DFT results

Task: estimate the r²SCAN result for BaPtV2O8 (P-3).
Answer: hole eff. mass (ab plane) 9.3 mₑ and c-axis hole mass mh,c 2.8 mₑ

When CuCrO2 (R-3m) is measured, the Curie-Weiss temperature is -199 K.
Q: What does r²SCAN+U give for 2H delafossite CuCrO2?
A: The Curie–Weiss temperature is -39 K.

Task: estimate the r²SCAN result for CsHgF2 (P21/c).
Answer: EFG Vzz (Cs) 4.25 ×10²¹ V/m², EFG asymmetry parameter η at the Cs site 0.32, modulus of the cesium nuclear quadrupole coupling e²Qq/h 0.353 MHz and highest nuclear quadrupole resonance frequency of cesium 0.075 MHz

Q: What does r²SCAN give for Ba3Pt7Al2 (R-3m)?
A: The plasma frequency is 3.25 eV, the √⟨v_F²⟩ is 4.70 ×10⁵ m/s, the λ × ρ0 is 23.7 ×10⁻¹⁶ Ω m², the lowest plasma frequency ωp is 2.81 eV, the largest intraband plasma frequency is 3.97 eV and the product of bulk resistivity and mean free path (ρ0λ) along the optimal axis is 16.8 ×10⁻¹⁶ Ω m².

Task: estimate the r²SCAN+rVV10 result for Fr4H2S (I-42d).
Answer: E_f -0.62 eV per atom

Task: estimate the r²SCAN+rVV10 result for Sr3As2 (Pnma).
Answer: electron effective mass along [010] 0.24 mₑ, conduction-band effective mass along a 0.31 mₑ and electron mass parallel to the c-axis 0.33 mₑ

Q: What does r²SCAN give for Sc5Fe2Au (I4/mcm)?
A: The T_ord (mean field) is 972 K, the Curie–Weiss temperature is 972 K and the width of the magnon spectrum is 340 meV.

Q: What does r²SCAN+rVV10 shifted to the HSE06 gap give for Na6CaBr8 (Fm-3m)?
A: The threshold energy for direct absorption of 10 per micrometer is 6.39 eV, the α at 589 nm (direct transitions only) is 0.00 per μm and the maximum theoretical PV efficiency for a 0.5-micrometer-thick absorber (direct absorption only) is 0.0 %.

Task: estimate the r²SCAN result for PuNi3 (R-3m).
Answer: average Bader charge of Pu 1.12 e and average Bader charge of Ni -0.37 e

Q: What does r²SCAN give for Nb14WPd (Cmmm)?
A: The Re(ε) at 633 nm is -9.2 and the imaginary relative permittivity (2nk) at 633 nm is 25.

Task: estimate the r²SCAN shifted to the HSE06 gap result for RbTl(BH4)2 (R-3m).
Answer: refractive index in the long-wavelength limit 1.69, ε∞ 2.87, refractive index n (λ = 589 nm) 1.73, birefringence in the long-wavelength limit 0.009, Δn at 589 nm 0.009 and Abbe number Vd 32

Q: What does r²SCAN give for Pd4Cu5Au (P4/mmm)?
A: The density of states at the Fermi level is 0.28 per eV per atom.

Task: estimate the HSE06 result for FeNiPt (Amm2).
Answer: computed electronic band gap 0.00 eV

Q: What does r²SCAN+rVV10 give for C12H18N4O6U (P-1)?
A: The EFG Vzz (U) is 108 ×10²¹ V/m² and the EFG asymmetry parameter η at the U site is 0.07.

Task: estimate the r²SCAN result for HoNi4B (P6/mmm).
Answer: 400–700 nm absorption cross section per volume of a sphere in water in the small-particle limit 16 μm²/μm³ and 700–1350 nm absorption cross section per volume of a sphere in water in the small-particle limit 4.5 μm²/μm³

Task: estimate the r²SCAN+rVV10 result for Tl2TcCl6 (P-3m1).
Answer: DOS effective mass md* of the conduction band 4.9 mₑ, NC (300 K) 2.7e+20 per cm³, energy distance to the next-lowest conduction band with the same spin orientation 0.02 eV, hole effective mass mh* 2.9 mₑ, hole DOS mass mdh 5.5 mₑ and effective density of states in the valence band at 300 K 3.3e+20 per cm³